r2SCAN with spin–orbit coupling predicts that Cs2HgB9Se9 (P-1) has a valence spin splitting of 0.00 meV, a valence spin splitting coefficient α of 0.00 eV Å, a conduction spin splitting of 0.00 meV and a conduction spin splitting coefficient α of 0.00 eV Å. r2SCAN with spin–orbit coupling gives Mg2HfO4 (Fd-3m) a valence spin splitting of 0.00 meV, a valence spin splitting coefficient α of 0.00 eV Å, a conduction spin splitting of 0.00 meV and a conduction spin splitting coefficient α of 0.00 eV Å. r2SCAN with spin–orbit coupling predicts that TlSbH2Cl8 (P-1) has a valence spin splitting of 0.00 meV, a valence spin splitting coefficient α of 0.00 eV Å, a conduction spin splitting of 0.00 meV and a conduction spin splitting coefficient α of 0.00 eV Å. r2SCAN with spin–orbit coupling predicts that (C2H5N4)(NO3) (Cc) has a valence spin splitting of 0.00 meV and a conduction spin splitting of 0.00 meV. r2SCAN with spin–orbit coupling predicts that LaBi5O9 (Cm) has a valence spin splitting of 0.00 meV, a conduction spin splitting of 23 meV and a conduction spin splitting coefficient α of 0.12 eV Å. r2SCAN with spin–orbit coupling gives Sr2CaP2 (Cmc21) a valence spin splitting of 0.00 meV and a conduction spin splitting of 0.00 meV. r2SCAN with spin–orbit coupling gives C10H10N4NiS4 (C2/c) a valence spin splitting of 0.00 meV, a valence spin splitting coefficient α of 0.00 eV Å, a conduction spin splitting of 0.00 meV and a conduction spin splitting coefficient α of 0.00 eV Å. r2SCAN with spin–orbit coupling gives Fr2KLuCl6 (Fm-3m) a valence spin splitting of 0.00 meV, a valence spin splitting coefficient α of 0.00 eV Å, a conduction spin splitting of 0.00 meV and a conduction spin splitting coefficient α of 0.00 eV Å. r2SCAN with spin–orbit coupling gives K2AsOF5 (I4mm) a valence spin splitting of 0.00 meV and a conduction spin splitting of 0.00 meV. r2SCAN with spin–orbit coupling predicts that Na2LiOCl (P4/mmm) has a valence spin splitting of 0.00 meV, a valence spin splitting coefficient α of 0.00 eV Å, a conduction spin splitting of 0.00 meV and a conduction spin splitting coefficient α of 0.00 eV Å. r2SCAN with spin–orbit coupling gives SrSn4(PO4)6 (R-3) a valence spin splitting of 0.00 meV, a valence spin splitting coefficient α of 0.00 eV Å, a conduction spin splitting of 0.00 meV and a conduction spin splitting coefficient α of 0.00 eV Å. r2SCAN with spin–orbit coupling gives Tl2CaHgF6 (P-1) a valence spin splitting of 0.00 meV, a valence spin splitting coefficient α of 0.00 eV Å, a conduction spin splitting of 0.00 meV and a conduction spin splitting coefficient α of 0.00 eV Å.